Co3In (space group P4/nmm) by r2SCAN (remark: the magnetic order is undecided) → largest local moment 1.95 μ_B, abs((N_↑ − N_↓)/(N_↑ + N_↓)) at E$_{F}$ 50 %, energy advantage of parallel spin alignment over the best alternative arrangement 0.0 meV per magnetic atom
HfTiSe3 (space group P3m1) by r2SCAN+rVV10 → largest local moment 0.99 μ_B, magnetization 0.00 T, abs((N_↑ − N_↓)/(N_↑ + N_↓)) at E$_{F}$ 7 %, energy advantage of parallel spin alignment over the best alternative arrangement -28 meV per magnetic atom
MnFeGa$_{2}$ (space group I-4m2, no. 119) by r2SCAN → largest local moment 3.22 μ_B, magnetization 1.20 T, abs((N_↑ − N_↓)/(N_↑ + N_↓)) at E$_{F}$ 64 %, energy advantage of parallel spin alignment over the best alternative arrangement 24 meV per magnetic atom
SrNi$_{5}$ (space group Pnma, no. 62) by r2SCAN → largest local moment 0.71 μ_B, magnetization 0.36 T, abs((N_↑ − N_↓)/(N_↑ + N_↓)) at E$_{F}$ 64 %, energy advantage of parallel spin alignment over the best alternative arrangement 12 meV per magnetic atom
VSb$_{2}$Se$_{7}$ (space group C2/m, no. 12) by r2SCAN+rVV10 (remark: the magnetic order is undecided) → largest local moment 1.82 μ_B, magnetization 0.09 T, abs((N_↑ − N_↓)/(N_↑ + N_↓)) at E$_{F}$ 45 %, energy advantage of parallel spin alignment over the best alternative arrangement 0.0 meV per magnetic atom
Rh(BF$_{4}$)F$_{2}$ (space group I4/mcm, no. 140) by r2SCAN (remark: the magnetic order is undecided) → largest local moment 1.60 μ_B, magnetization 0.29 T, abs((N_↑ − N_↓)/(N_↑ + N_↓)) at E$_{F}$ 54 %, energy advantage of parallel spin alignment over the best alternative arrangement 0.0 meV per magnetic atom
LaAgRuO$_{4}$ (space group Pmc2$_{1}$, no. 26) by r2SCAN → largest local moment 0.87 μ_B, magnetization 0.00 T, energy advantage of parallel spin alignment over the best alternative arrangement -137 meV per magnetic atom
OsSb2O7 (space group Cc) by r2SCAN+rVV10 → largest local moment 0.81 μ_B, magnetization 0.00 T, abs((N_↑ − N_↓)/(N_↑ + N_↓)) at E$_{F}$ 0.00 %, energy advantage of parallel spin alignment over the best alternative arrangement -103 meV per magnetic atom